compound, method, remark, result
P63/mmc Tc(0001) on R-3m YOF(0001), r2SCAN+rVV10 with HSE06 band edges, this method failed a lab check: a barrier's change between two metals on one substrate, electron barrier height 2.66 eV; hole barrier height 4.00 eV
Ba0.5Pb0.5Hf0.25Sn0.75O3/KTaO3 on KTaO3(001), a dielectric-dependent hybrid + SOC, this method failed a lab check: barrier for electrons, Ec(KTaO3) - Ec(Ba0.5Pb0.5Hf0.25Sn0.75O3) -0.958 eV
film of hexagonal NbN (10-10) on orthorhombic MgTe2O5 (010), r2SCAN+rVV10, -, d_min (film–substrate) 2.09 Å; interfacial dipole 0.33 eV
rhombohedral CuAlO2 (01-12) with a tetragonal Cu2ZnGeTe4 (100) overlayer, r2SCAN+rVV10 with HSE06 band edges, -, Ev(Cu2ZnGeTe4) - Ev(CuAlO2) 1.06 eV; Ec(Cu2ZnGeTe4) - Ec(CuAlO2) -2.04 eV
cubic K2Te (110) with a tetragonal InGaP2 (100) [zincblende (110)] overlayer, r2SCAN+rVV10 with HSE06 band edges, -, Ev(InGaP2) - Ev(K2Te) 0.81 eV; Ec(InGaP2) - Ec(K2Te) -0.19 eV
film of tetragonal Ag2ZnSnS4 (001) on cubic Mg3P2 (100), r2SCAN+rVV10, -, work of interfacial separation 0.81 J/m2; d_min (film–substrate) 2.40 Å; interfacial dipole 0.98 eV
interface between a-Ga0.7Y0.3O1.5 and 4H-SiC, dielectric-dependent PBE0, a learned potential made the glass, calculated insulator band gap 5.211 eV
Pm-3m LaAlO3(110) on P21/c La2Si2O7(011), r2SCAN+rVV10 with HSE06 band edges, -, Ev(LaAlO3) - Ev(La2Si2O7) 0.06 eV; Ec(LaAlO3) - Ec(La2Si2O7) -2.02 eV
"largely disordered NiTa/a-ZrO2, with 2 interfacial O atoms per nm²", r2SCAN with HSE06 band edges, a learned potential made the glass; doubtful, hole barrier height 3.971 eV
InGaAs2 (001)/Rh2Ge interface, r²SCAN, -, interfacial energy 0.83 J/m2
"Si (001)/Ta5Si3 interface, with Sb segregation", r²SCAN, -, interfacial energy 1.64 J/m2
Fm-3m Rh(100) on I41/a CaZnF4(001), r2SCAN+rVV10 with HSE06 band edges, this method failed a lab check: a barrier's change between two metals on one substrate, electron barrier height 2.47 eV; hole barrier height 5.35 eV
film of tetragonal Sn (100) on tetragonal MnF2 (101), r2SCAN+rVV10, -, d_min (film–substrate) 2.64 Å; interfacial dipole -0.19 eV
Ir (001) in contact with HfSiO4 (100) (zircon structure), r2SCAN+rVV10, this method failed a lab check: a work of adhesion's change between two substrates, work of separation (WoS) 1.26 J/m2; work of adhesion (capped at twice the metal surface energy) 1.26 J/m2; Young contact angle θY 130 degrees
cubic BeS (110) with a hexagonal Si3N4 (10-10) overlayer, r2SCAN+rVV10 with HSE06 band edges, -, Ev(Si3N4) - Ev(BeS) -0.19 eV; Ec(Si3N4) - Ec(BeS) 1.52 eV
Y(0001) on Mo-ended Mo2B(001) (CuAl2 structure), r2SCAN+rVV10, -, work of separation (WoS) 3.40 J/m2; work of adhesion (capped at twice the metal surface energy) 2.42 J/m2; Young contact angle θY 0 degrees; metal–substrate distance 2.41 Å
Ti3Ir on CdSe(10-10), r²SCAN, -, interfacial energy -0.16 J/m2
BP (001)/V interface, r2SCAN with HSE06 band edges, this method failed a lab check: a barrier's change between two contacts on one III–V crystal; this method failed a lab check: a barrier's change between two nitrides or other such compounds on Si or Ge, electron barrier height 0.83 eV; hole barrier height 1.12 eV
hexagonal Hf5Si3 (10-10)/orthorhombic Gd3NbO7 (100), r2SCAN+rVV10 with HSE06 band edges, this method failed a lab check: a barrier's change between two metals on one substrate; 4f levels left out, electron barrier height 0.35 eV; hole barrier height 3.91 eV
Cd2SeTe (001)/TiGe2 interface, r2SCAN with HSE06 band edges, this method failed a lab check: a barrier's change between two contacts on one III–V crystal; this method failed a lab check: a barrier's change between two nitrides or other such compounds on Si or Ge, electron barrier height -0.06 eV; hole barrier height 1.16 eV
Pd (111) in contact with ZrO2 (001) (tetragonal zirconia structure), r2SCAN+rVV10 with HSE06 band edges, -, electron barrier height 1.79 eV
cubic HoAs (100)/orthorhombic BaCu4S3 (010), r2SCAN+rVV10 with HSE06 band edges, this method failed a lab check: a barrier's change between two metals on one substrate; 4f levels left out, electron barrier height -0.05 eV; hole barrier height 0.92 eV
film of cubic NiAl (110) on cubic Ag2O (110), r2SCAN+rVV10, -, d_min (film–substrate) 1.78 Å; interfacial dipole 0.76 eV
P21/c ZrO2(11-1) on P21/c HfO2(11-1), r2SCAN+rVV10, -, work of interfacial separation 2.83 J/m2; d_min (film–substrate) 2.05 Å; interfacial dipole -0.25 eV
6H-SiC (0001)/PtSb interface, r2SCAN with HSE06 band edges, this method failed its lab check, electron barrier height 1.44 eV; hole barrier height 1.47 eV
1L-WSeTe/1L-MgAl2Se4, HSE06 with r2SCAN's spin-orbit shift, -, calculated energy gap of MgAl2Se4 2.101 eV; calculated energy gap of WSeTe 1.493 eV
Sn (100) in contact with ZrO2 (111) (baddeleyite structure), r2SCAN+rVV10, this method failed a lab check: a work of adhesion's change between two substrates, work of separation (WoS) 0.47 J/m2; work of adhesion (capped at twice the metal surface energy) 0.47 J/m2; Young contact angle θY 102 degrees
interface between a-Sc2O3 and Si (001), r2SCAN with dielectric-dependent hybrid r2SCAN band edges, a learned potential made the glass; this method failed its lab check, valence band offset (barrier for holes from Si into Sc2O3) 3.26 eV; Ec(Sc2O3) − Ev(Si) 2.77 eV
ZrNi2Ga on In2AsP(110), r2SCAN with HSE06 band edges, this method failed its lab check, electron barrier height -0.16 eV; hole barrier height 0.91 eV
Ag (111) in contact with KBr (001) (rock salt structure), r2SCAN+rVV10, this method failed a lab check: a work of adhesion's change between two substrates, work of separation (WoS) 0.38 J/m2; work of adhesion (capped at twice the metal surface energy) 0.38 J/m2; Young contact angle θY 134 degrees
film of monoclinic Ta2Se3 (10-1) on cubic InSb (100), r2SCAN+rVV10, this method failed a lab check: work of separation, work of interfacial separation 0.35 J/m2
3C-SiC (001)/Ni2B interface, r²SCAN, -, interfacial energy 1.11 J/m2